Computed values

A Pt<sub>Pd</sub> center in Cs<sub>2</sub>PbPdCl<sub>6</sub> (Fm-3m, No. 225) (1 in 4) was studied in DFT-PBEsol, where its density of states within about 0.4 eV of the Fermi energy equals 0.343 states/eV per atom.